Task: estimate the DFT-HSE06 result for a Mo substitutional on W in a sheet of tungsten telluride WTe₂ (site fraction 1/12).
Answer: ionization energy 5.05 eV

Q: What does HSE06@PBE give for the (11-20) surface of wurtzite ZnSe [P63mc] (4.0 Å film)?
A: The ionization energy is 6.76 eV.
When ZnSe (F-43m) is measured, the ionisation energy is 6.7 eV (sum of band gap and electron affinity).

Q: What does DFT (LDA) give for a freestanding sheet of As₂Se₃ [C2/m] (2-layer)?
A: The ionization energy is 5.15 eV.

Q: What does MS2 give for a freestanding sheet of 1T-HfS₂ [P-3m1] (2-layer)?
A: The ionization energy is 6.61 eV.